Calculated properties

Compound	Symmetry	Functional	Remark	Mixing energy relative to MgZnS2 and MgZnSe2 in the Pna21 structure [meV per atom]
MgZnSeS	Pna21	r2SCAN+D3(BJ)	doubtful: it includes the strain energy of another functional's geometry	0.428